Computed values

formula	symmetry	system	theory	remark	result
Ta2WS5Se	Cm	-	optB88-vdW	-	electronic DOS in a window of about ±0.4 eV centered on the Fermi energy 0.556 states/eV per atom
strontium calcium gallium germanide Sr2CaGa2Ge2	Immm	neutral antisite Ca on the Sr sublattice (Ca_Sr), cell size N_atoms = 35	GGA-PBEsol	-	electronic DOS in a window of about ±0.4 eV centered on the Fermi energy 0.334 states/eV per atom
NiAs-type AlAs	P63/mmc	Mg substituting for Al, 1 in 18	HSE	-	electronic DOS in a window of about ±0.4 eV centered on the Fermi energy 0.226 states/eV per atom
AuCu3-type TbTl3	-	Y at the Tb position (Y_Tb), with 25% yttrium	mTASK	not the ground state	electronic DOS in a window of about ±0.4 eV centered on the Fermi energy 0.620 states/eV per atom; degree of spin polarisation around E_F -42.78 %; M_tot per cell 18.91 μB; largest single-site spin moment (m_max) 5.984 μB